Calculated properties

PBEsol gives Sr2HgPAs (Cmc21) a Debye temperature derived from elastic moduli of 239.2 K.
LDA predicts that C4Ge4Si6SnZr (Amm2) has an electronic DOS in a window of about ±0.4 eV centered on the Fermi energy of 0.283 states/eV per atom.